Crystal & Symmetry & Theory & V/N [A^3/atom] \\
\hline
PtPd2Cu & P4/mmm & DFT-r2SCAN & 14.2 \\